Calculated properties

At the HISS level, hydrogen interstitial defect in amorphous In-Ga-Zn oxide of metal composition In:Ga:Zn = 3:1:1 (Δμ = 0 relative to ½H2, EF = CBM, sample 5 with 168 atoms) (remark: a learned potential made the glass; not checked against measurements; includes a lasting rearrangement of the glass) shows a formation energy at the most stable site (charge -1, as a hydroxyl beside two trapped electrons) of -0.40 eV.